Computed values

Calculations on Al0.55Hf0.45O1.25N0.31 glass with r²SCAN+rVV10 (remark: a learned potential made the glass) yield a density ρ of 6.587 g/cm³, an E-modulus of 162.018 GPa, an average cation coordination number of 5.171, an avg. bond length of 1.982 Å and a formation energy per atom of -3.015 eV/atom.
Calculations on Ni52W36N12 glass (at.%) with r²SCAN (remark: a learned potential made the glass; this method failed its lab check) yield a κe + κL at 600 K of 9.75 W/(m K).